First-principles data

r2SCAN meta-GGA gives AuO6Se2Sr in C2/c an electron effective mass m* of 9.10 m_0.